DFT results

At the r²SCAN level, ordered Au-for-Mo substitution (1 per 16 Mo sites) in molybdenum (Mo) [Im3̄m] (neutral Mo15Au cell of symmetry Pm-3m, in tension along [100], other stresses relaxed) (remark: not checked against measurements; earlier instabilities weren't tested) shows an ideal tensile strength σ_ideal at the first Cauchy stress maximum of 21.9 GPa, a nominal tensile strain at the stress maximum of 11.2 % and a relative change in ideal tensile strength (ITS) compared with the undoped material of -30.6 %.
According to GGA-PBEsol, substitutional Sc at the Σ5(210)[001] symmetric tilt grain boundary in fcc Cu (one Sc atom per 0.14 nm² of boundary, pulled along its normal at 0 K with the lateral lattice held, 30-site bicrystal 3.6 Å across at its narrowest with boundaries 12 Å apart) (remark: not checked against measurements; usually a few % past an instability) has a theoretical strength σth (maximum normal stress in tension) of 13.0 GPa.